Simulation summary

WNi7 [#187] was studied in r2SCAN+rVV10, where its density of states within about 0.4 eV of the Fermi level equals 1.206 states/eV per atom.